DFT results

* isolated system of one neutral bromine atom and one neutral krypton atom, lowest electronic state found, relative to the separated-atom limit: scalar-relativistic PBE0 (remark: not checked against measurements) interatomic potential energy U(r) at r = 1.3 Å 53.50 eV, interatomic potential energy U(r) at r = 1.4 Å 36.93 eV, interatomic potential energy U(r) at r = 1.5 Å 25.96 eV, interatomic potential energy U(r) at r = 1.6 Å 18.63 eV, interatomic potential energy U(r) at r = 1.8 Å 9.301 eV, interatomic potential energy U(r) at r = 2 Å 4.515 eV
* *Al(CH3CH(CH2)CH3)3F → *Al(CH3CH(CH2)CH3)2F + *CH3CH(CH2)CH3 on RuAl(100) (Al-terminated): harmonic transition-state theory on RPBE//rev-vdW-DF2 (remark: only an estimate, as no saddle converged) log10(kf/s⁻¹) at 200 °C 5.6, log10(kf/s⁻¹) at 300 °C 6.9, log10(kf/s⁻¹) at 400 °C 7.9, log10 of the reverse rate constant in s⁻¹ at 300 °C, per site at unit coverages 4.7
* (Y, Nb) co-doped SrTiO3 perovskite (1 Y and 1 Nb on Ti sites per 4 f.u.), most favorable arrangement found, cell and ions relaxed, space group P1, pseudo-cubic axes with a ≤ b ≤ c, monodomain fixed-strain response at 0 K: GGA-PBEsol (remark: the same calculation in r2SCAN+rVV10 missed its lab check; the cell is polar, so this may be a frozen ferroelectric's response; omits the quantum motion that keeps real SrTiO3 non-polar) dielectric constant along c between fields of ±1 MV/cm 49.2, induced polarization at 1 MV/cm in the stiffer direction along the c axis 3.84 μC cm⁻², electrostatic energy density stored under a c-axis field of 1 MV/cm in the stiffer sense 1.87 J/cm³, P_ind (1 MV/cm, c axis, softer polarity) 4.70 μC cm⁻², Wst at 1 MV/cm (field along the softer of ±c) 2.45 J/cm³
* SiO2 (amorphous, Si:OH = 6:1, model formula Si36O75H6), one Ne atom, at one supercell's bottleneck, ringed by 7 Si and 7 O atoms and centred 2.1 Å from the nearest atom of the empty host, with a closest Ne–O contact of 2.34 Å: rev-vdW-DF2 on r²SCAN+rVV10 geometries (remark: not checked against measurements; the glass is a bond-switching model) Ea for permeation (highest transition state on the easiest route through the glass vs. the free gas) 0.52 eV, activation energy for diffusion, from the most stable site to the top of the easiest path through the glass 0.63 eV
* hydroxylated (-111) surface of monoclinic HfO2 with 2.3 terminal and 2.3 bridging OH groups per nm², O atom (in C2F3O2; bonded to C, and to Hf of the surface; one of 2 alike) of reacted CF3COOH (split into C2F3O2 (on Hf) and H (on O)), surface coverage 0.76 nm⁻²: HSE06 ΔSCF on r²SCAN+rVV10 geometries (remark: not checked against measurements; other products may be lower) ΔBE(O 1s) vs. O bonded to C in CF3COOH(g) -1.80 eV
* a-Si3N4 slab terminated by NH2 (4.3 nm⁻²) and NH (4.3 nm⁻²), reaction [CHO2]* + Mo(CO)6 → [CHO2]Mo(CO)5* + CO at a full inhibitor layer of HCOOH (bound by HCOOH + NH2* → CHO2* + NH3; 4.3 per nm²), in-plane cell area 1.16 nm², pressure of the gas 10 Pa: transition-state theory on r²SCAN+rVV10 (remark: not checked against measurements; an unconfirmed saddle; its edge-sharing tetrahedra may be unusually reactive; one patch of a glass that a learned potential made; the slab has a lower form; with estimated vibrations) Arrhenius activation energy Ea with the adsorbed state as initial state, T = 250 °C 1.33 eV, log10 of the prefactor of the reaction from the adsorbed state in s⁻¹ at 250 °C 13.0, log10 of the forward rate constant from the adsorbed state (s⁻¹) at 250 °C 0.2, decadic logarithm of the reverse reaction rate constant, k in s⁻¹, at 250 °C 8.0, log10 of the reactive sticking coefficient at 250 °C -11.9
* In+Ta co-substituted Hf0.5Zr0.5O2 with the tetragonal P42/nmc structure (cation-site fractions: 3.12% In, 3.12% Ta), fully relaxed Hf15Zr15InTaO64 supercell, one special quasi-random structure: r²SCAN (remark: the same calculation in r2SCAN+rVV10 missed its lab check; the cell is held, and may deform if free) mean static relative permittivity at constant strain 90.1, smallest principal component of the clamped static dielectric tensor 17.7, median principal value of the static relative permittivity tensor, constant strain 95.4, largest principal static dielectric constant at fixed strain 157.2
* hydrogenated amorphous silicon carbide (a-SiC:H, 42 at.% H, Si40C44H60 cell), reaction Si-C + H2 → Si-H + H-C of one molecule with one Si-C bond, attack at Si in 4-fold C coordination, breaking a typical 1.88 Å bond to C, which has 2 H and 2 Si nearest neighbors and bond angles of 107°, 108° and 111° with that bond: PBE0-D3(BJ) on r²SCAN+rVV10 geometries (remark: the same calculation in r2SCAN+rVV10 missed its lab check on reaction energies; the glass is a bond-switching model) ΔEr with respect to the isolated gas molecule and the empty glass host (exothermic if < 0) 0.94 eV
* amorphous mixed oxide of indium, gallium and zinc in the atomic proportions 3:2:1, O atom (bonded to 3 In and 1 Ga; 3.71 Å from the defect) at interstitial H (charge -1; as a hydroxyl; nearest metals Zn at 2.6 Å, Ga at 2.6 Å, In at 2.8 Å, Ga at 2.9 Å and Zn at 3.3 Å): r²SCAN (remark: not checked against measurements; a learned potential made the glass; metals trap two of the electrons, and in HSE06 such forms are almost never as stable as charge +1; includes a lasting rearrangement of the glass; without the cell's charged background, about 0.2 eV higher per unit of positive charge; with the core hole its sign may differ) initial-state O 1s core-level shift (CLS) from the mean O binding energy in the defect-free film 0.08 eV, initial-state O 1s core-level binding energy shift relative to the same atom in the defect-free structure 0.04 eV
* GaP (space group F-43m), perfect screw dislocation, Burgers vector 1/2⟨110⟩, line along ⟨110⟩, core structure: shuffle set, in the middle of a six-membered ring, dipole array with cores 19 Å apart: r²SCAN (remark: not checked against measurements) minimum Ga-P bond length in the core 2.28 Å, d_max(Ga–P) at the core 2.60 Å
* α-cristobalite SiO2(101) slab bearing 4.9 chlorine atoms per square nanometer, recoil ejection of O from the surface, PKA: O with 2 O–Si bonds to the surface, depth from topmost atom: 1.87 Å, E_PKA = 11.28 eV, direction: outward normal, cell: 1.63 nm², temperature: 0 K, one trajectory: r²SCAN molecular dynamics outward normal displacement of O at t = 4.75 fs 0.54 Å, outward normal displacement of O at t = 10.37 fs 1.06 Å, outward normal displacement of O at t = 18.59 fs 1.58 Å, outward normal displacement of O at t = 28.8 fs 2.01 Å, outward normal displacement of O at t = 45.35 fs 2.52 Å, outward normal displacement of O at t = 66.35 fs 3.02 Å
* amorphous InGaZnO4, O atom (bonded to 1 In, 1 Ga and 2 Zn; 3.33 Å from the defect) at an O vacancy holding one H (charge -1; as H on metal; the missing O was bonded to 2 In, 1 Ga and 1 Zn; nearest metals In at 2.1 Å, Ga at 2.1 Å, Zn at 2.2 Å, In at 2.3 Å and Zn at 3.3 Å): LAK on r²SCAN geometries (remark: such values missed their lab check; a learned potential made the glass; it may ionize in a larger cell; metals trap two of the electrons, and in HSE06 such forms are almost never as stable as charge +1) nuclear quadrupole coupling constant C_Q of ¹⁷O 2.30 MHz